DFT results

Compound & Case & Functional & Remark & Result \\
\hline
EtSH adsorbed on bare Mo(110) & coverage 0.89 per nm², intact & r²SCAN+rVV10 & at best metastable, as a reacted form is lower in r2SCAN+rVV10 & Bader net charge on the adsorbed molecule or its fragments -0.21 e; work function shift upon adsorption -0.91 eV \\
2,2,6,6-tetramethyl-3,5-heptanedione (enol) adsorbed on amorphous SiO2 with 4.1 F per nm² & undissociated, 0.69 molecules/nm² & r²SCAN+rVV10 & one small patch, and a learned potential made the glass; the surface is metastable, as it has a lower form & Bader net charge on the adsorbed molecule or its fragments 0.02 e; adsorbate-induced shift of the vacuum level -0.62 eV \\
SiH2(NMe2)2 adsorbed on Ru(0001), with a full layer of H in fcc hollows & coverage 0.99 per nm², intact & r²SCAN+rVV10 & - & Bader net charge on the adsorbed molecule or its fragments 0.07 e; work function shift upon adsorption -0.88 eV \\